We ran r2SCAN ΔSCF on r2SCAN+rVV10 geometries on a surface Hf atom (bonded to 6 O, and to S of the adsorbate; 1.1 Å below the adsorbate-free surface's top heavy atom) beside intact adsorbed H2S on pristine monoclinic HfO₂(1̄11) (0.76 nm⁻² coverage) (remark: its lab check passed, but had no case like this; at best metastable, as a reacted form is lower; less sure for a transition metal in a compound) and found that its XPS chemical shift of Hf 4f7/2 from the substrate component is 0.23 eV, its Hf 4f7/2 CLS in the initial-state approximation, relative to the substrate peak is 0.20 eV and its final-state (screening) contribution to the Hf 4f7/2 binding energy shift from the substrate line is 0.03 eV.
We ran HSE06 ΔSCF on r2SCAN+rVV10 geometries on a Hf atom (in HHfI2S; bonded to S and 2 I, and to 2 O of the surface) of the adsorbed product of the step O-HfI3* + H2S → O-HfI2(SH)* + HI (earlier: HfI4 binds at O-H and loses I as HI) on α-cristobalite SiO2(101) with 4.9 single silanols per nm² (coverage 0.61 per nm²) (remark: not checked against measurements; the product may have lower forms; less sure for a transition metal in a compound) and found that its XPS chemical shift of Hf 4f7/2 vs. Hf bonded to 4 I in HfI₄(g) is -0.57 eV.